LC-ωPBE gives a Ga dangling bond back-bonded to three N atoms near the interface of SiO2 on the polar faces of GaN (0.7 Å into the GaN from interface 1, the Ga face, (0001), of GaN against SiO2, total charge 0, reaction: Ga• + H2 → Ga-H + H) (remark: one path at one site in one model; not checked against measurements) an energy of the separated products relative to the separated reactants of 1.00 eV.
rev-vdW-DF2 predicts that SiHCl3* dissociation to SiHCl2* + Cl* on the Ru/Si termination of CsCl-type RuSi(110), Cl-precovered at 7.2 nm⁻² (surface cell area 0.97 nm²) (remark: this method missed its lab check on clean surfaces' barriers; the surface itself rearranges; the layer rearranges into a higher form than its reference, and a lower one may exist; DFT didn't follow the whole path) has an activation energy from the adsorbed reactant of 1.60 eV and a TS energy vs. gas-phase reactant of 1.22 eV.